First-principles data

r2SCAN gives an O vacancy with 2 N in place of 2 O beside it near the interface of amorphous HfO₂ on amorphous In₂O₃ (distance from interface 1 into the amorphous In₂O₃: 6.5 Å) (remark: one site in one model; one charge is only metastable; the glass itself may hold the carrier; involves a charge at which two N have bonded as N2 or its anion; the defect moves or rebonds away from this site; includes a wider rearrangement of the stack; the same calculation in HSE06 missed its lab check) an E_t − E_v (+6/+5), a-In₂O₃ of 1.56 eV and an E_t − E_v (+5/+4), a-In₂O₃ of 1.43 eV.